Computed values

r2SCAN+rVV10 predicts that (diisopropylamino)silane adsorbed on a full inhibitor layer of aniline (bound by aniline → C6H6N* + ½ H2; 1.9 per nm²), less one molecule per cell, on bare Ru(0001) (1.57 nm² cell) has a shortest silicon–ruthenium distance, from the molecule to the surface of 2.30 Å, a h(Si) of the precursor above the uppermost heavy atom of the unperturbed layer of -0.4 Å and a net molecular charge in the adsorbed state (Bader partitioning) of 0.27 e.